{"compound": "Au2S", "space_group": "Pn-3m", "system": "external pressure of 2 GPa", "method": "PBEsol", "remark": "without LO-TO splitting", "highest optical phonon frequency at Γ [1/cm]": 424}
{"compound": "NaMgAs", "space_group": "P4/nmm", "method": "PET-OMAD-S (machine-learned potential)", "remark": "without LO-TO splitting", "highest optical phonon frequency at Γ [1/cm]": 309}